Simulation summary

r2SCAN+rVV10 predicts that a free-standing (001) slab of polar orthorhombic (Pca21) Hf₀.₅Zr₀.₅O₂ with 6 cation layers (polar axis c, Hf and Zr in alternate planes, 1×2 cell, with 2 × (OH⁻ added on the positive face and H⁺ added on the negative face), doped with 1 Ta for Hf and 1 N for O per 53 Å² cell, dopants in the outermost cation layer at the polarization's positive face) (remark: not checked against measurements; includes a lasting rearrangement of the host) has a shortest interatomic distance between Ta and N of 4.61 Å and a mean change of the bond vectors well away from the dopants of 0.01 Å.